Simulation summary

K4Pd2S3O3 (Cm); PBEsol; shear modulus (Hill average) 15.81 GPa; Young's modulus (Hill average) 41.70 GPa; highest zone-centre vibration of the computed cell 439.9 cm⁻¹; energy of mixing from K2PdO3 and K2PdS3 in the C2/m structure 75.39 meV/atom; Poisson's ratio (Hill average) 0.319; longitudinal speed of sound in a polycrystal 3.995 km/s